DFT results

[ScF3(H2O)3]⁰(aq), octahedral, singlet
functional: B3LYP-D4/C-PCM with no outer waters
interatomic distance between bonded scandium and fluorine atoms: 1.938 Å
scandium–water bond length: 2.267 Å